1. MgZnO₂ (space group R3m), +2% biaxial strain in the (10-10) plane, other dimensions held: PET-MAD-S 1.6 (machine-learned potential) strain energy 8.695 meV/atom, average in-plane stress (tensile positive) 5.703 GPa
2. KRbMn₂F₆ (space group Fm3̄m), +1.5% biaxial strain in the (001) plane: CHGNet 0.3.0+D3(BJ) (machine-learned potential) strain energy 2.483 meV/atom, average in-plane stress (tensile positive) 1.645 GPa
3. 14H-SiC, -3.6% biaxial strain in the (0001) plane, other dimensions held: PET-MAD-S 1.6 (machine-learned potential) strain energy 51.31 meV/atom, average in-plane stress (tensile positive) -23.93 GPa
4. rhombohedral CdSnO₃, +4.5% biaxial strain in the (11-20) plane: PET-MAD-S 1.6 (machine-learned potential) strain energy 32.48 meV/atom, average in-plane stress (tensile positive) 8.427 GPa